Simulation summary

DD-PBE0 on HSE06 geometries gives Se at the Si position in zinc-blende SiGe (F4̄3m) (an ordered alloy, charge +1, spin 1/2, about Td symmetry, nucleus: Ge with 4 Si at 2.40 Å, 7.69 Å from the atom with the most spin, mean of 12 alike) a N↑ − N↓ in the atom's Voronoi cell of 0.004 electrons.
r²SCAN on HSE06 geometries predicts that F at the O position paired with Y at the Hf position in polar orthorhombic hafnium oxide (Pca2₁) (charge -1, spin 1/2, on the O site with 3 Hf at a mean 2.10 Å, about C1 symmetry, nucleus: Hf with 7 O at 2.06 to 2.25 Å, 3.15 Å from the atom with the most spin) (remark: this charge is never the stable one; the electron may be partly the host's own) has a N↑ − N↓ in the atom's Voronoi cell of 0.218 electrons.
HSE gives Cu at the Hf position in hafnium silicate (I4₁/amd) (charge -1, spin 1, about C2v symmetry, nucleus: Hf with 8 O at 2.12 to 2.29 Å, 3.45 Å from the atom with the most spin, mean of 2 alike) a N↑ − N↓ in the atom's Voronoi cell of 0.000 electrons.
HSE predicts that Y at the La position paired with Y at the La position in hexagonal lanthanum oxide (charge +1, spin 1/2, about Cs symmetry, nucleus: La with 7 O at 2.35 to 2.74 Å, 4.76 Å from the atom with the most spin) has a N↑ − N↓ in the atom's Voronoi cell of 0.003 electrons and an atomic p spin population ρ_p (PAW sphere) of 0.002 electrons.